1. W$_{5}$Cu in Cmmm, constrained to the W$_{5}$Ag lattice: HSE06 density of states within about 0.2 eV of the Fermi energy 0.500 states/eV per atom
2. ZrTiSe$_{4}$ in P2/m, (100) in-plane biaxial strain of -1.5%: r2SCAN+D3(BJ) density of states within about 0.2 eV of the Fermi energy 0.119 states/eV per atom, strain-induced change in total energy 4.778 meV atom⁻¹, average in-plane stress (tensile positive) -2.133 GPa
3. Hf$_{2}$AlO in P6$_{3}$/mmc, constrained to the Ti$_{2}$AlO lattice: SCAN density of states within about 0.2 eV of the Fermi energy 0.389 states/eV per atom
4. MgZr$_{2}$Sn in P4/mmm: OFR2 density of states within about 0.2 eV of the Fermi energy 0.776 states/eV per atom, avg. Fermi velocity v$_{F}$ 4.168 10⁵ m/s
5. Fe$_{3}$In in Pm$\bar{3}$m: r2SCAN density of states within about 0.2 eV of the Fermi energy 0.567 states/eV per atom, avg. Fermi velocity v$_{F}$ 4.036 10⁵ m/s, spin polarization near the Fermi level -36.75 %, maximum local spin moment 2.731 μB
6. Ir$_{2}$Al$_{3}$ in P$\bar{3}$m1: r2SCAN density of states within about 0.2 eV of the Fermi energy 0.502 states/eV per atom
7. NbAl$_{5}$ in Amm2: HSE03 density of states within about 0.2 eV of the Fermi energy 0.336 states/eV per atom
8. CaAuInGa in C2/m, at 4.5 GPa: MS-B86bl density of states within about 0.2 eV of the Fermi energy 0.290 states/eV per atom
9. VWN$_{2}$ in Pmm2: r2SCAN density of states within about 0.2 eV of the Fermi energy 0.465 states/eV per atom, avg. Fermi velocity v$_{F}$ 3.955 10⁵ m/s, shear modulus (VRH average) 239.5 GPa, VRH Young's modulus 591.5 GPa, ν$_{H}$ 0.235, longitudinal sound velocity v$_{l}$ (polycrystalline) 7.732 km s⁻¹
10. TaVGe in Imma: HSE06 density of states within about 0.2 eV of the Fermi energy 0.381 states/eV per atom
11. NbAuAl2 in P4/mmm, +1% biaxial strain in the (100) plane: rMS-RPBEl density of states within about 0.2 eV of the Fermi energy 0.343 states/eV per atom, avg. Fermi velocity v$_{F}$ 4.869 10⁵ m/s, strain-induced change in total energy 2.189 meV atom⁻¹, average in-plane stress (tensile positive) 2.230 GPa
12. Y2Ni2Te in P-6m2, +2% biaxial strain in the (0001) plane, other dimensions held: HSEsol+SOC density of states within about 0.2 eV of the Fermi energy 0.625 states/eV per atom, strain-induced change in total energy 8.684 meV atom⁻¹, average in-plane stress (tensile positive) 3.448 GPa
13. Sc$_{2}$AgZn in Cmcm: HSE06 density of states within about 0.2 eV of the Fermi energy 0.501 states/eV per atom
14. ScTa$_{2}$ in Fd$\bar{3}$m: r2SCAN density of states within about 0.2 eV of the Fermi energy 2.134 states/eV per atom, isotropically averaged Drude plasma energy 4.077 eV, ⟨ρλ⟩ (orientational average) 7.884 10⁻¹⁶ Ω m²
15. Ti$_{2}$PtCuAl$_{2}$ in P$\bar{6}$m2: TM density of states within about 0.2 eV of the Fermi energy 0.842 states/eV per atom
16. Si$_{4}$GeSn$_{3}$ in Cm, uniaxial strain ∥ [100]: -3%: PBEsol density of states within about 0.2 eV of the Fermi energy 0.050 states/eV per atom, strain-induced change in total energy 7.700 meV atom⁻¹, axial stress under uniaxial loading (tensile positive) -3.234 GPa
17. L10 NiPd in P4/mmm: TM density of states within about 0.2 eV of the Fermi energy 1.394 states/eV per atom, avg. Fermi velocity v$_{F}$ 3.000 10⁵ m/s, spin polarization near the Fermi level -76.88 %, maximum local spin moment 0.806 μB
18. CrHfWN$_{3}$ in P3m1, constrained to the CrTiWN$_{3}$ lattice: r2SCAN+rVV10 density of states within about 0.2 eV of the Fermi energy 0.400 states/eV per atom
19. Ti$_{3}$S in R$\bar{3}$c: rev-vdW-DF2 density of states within about 0.2 eV of the Fermi energy 1.057 states/eV per atom
20. ZrAuSn$_{2}$ in P4/mmm: r2SCAN density of states within about 0.2 eV of the Fermi energy 0.453 states/eV per atom, avg. Fermi velocity v$_{F}$ 6.174 10⁵ m/s
21. ScAuCu in Cmcm, constrained to the ScNiCu lattice: LDA (VWN) density of states within about 0.2 eV of the Fermi energy 0.494 states/eV per atom
22. Rh2CdZn3 in Cmmm: optB88-vdW density of states within about 0.2 eV of the Fermi energy 0.318 states/eV per atom
23. WRu2VC4 in Pmm2: PBEsol density of states within about 0.2 eV of the Fermi energy 0.220 states/eV per atom, shear modulus (VRH average) 225.0 GPa, VRH Young's modulus 561.4 GPa, ν$_{H}$ 0.248, longitudinal sound velocity v$_{l}$ (polycrystalline) 7.968 km s⁻¹, S-wave velocity of the polycrystalline material 4.614 km s⁻¹
24. SrRhGa in P4/nmm, (001) in-plane biaxial strain of -0.75%: AM05 density of states within about 0.2 eV of the Fermi energy 0.334 states/eV per atom, strain-induced change in total energy 1.078 meV atom⁻¹, average in-plane stress (tensile positive) -0.890 GPa